Formula  Space group  Functional  Average volume per atom [Å³ per atom]
Ba₂Zr₇O₁₆  P6₃/m  r2SCAN meta-GGA  13
K₃Bi₃HfS₈  R3̄m  r²SCAN+rVV10  27
ZrS2  P63/mmc  r²SCAN+rVV10  22
MnAlReO₇  P3̄  r²SCAN+U+rVV10  11